Simulation summary

* TiMnSn4 [P6222], (20-21) surface: r2SCAN surface energy γ 0.83 J m⁻²
* (20-21)-oriented Fe3InSn2 surface [P6/mmm, hexagonal]: r2SCAN electron work function 4.23 eV
* CaMg2Ga2Sn2 [Immm, orthorhombic]: r2SCAN V/N 23.8 Å³ per atom
* FeVSbO6 [P42nm, tetragonal]: r²SCAN+U+rVV10 G 114 GPa, tensile modulus 294 GPa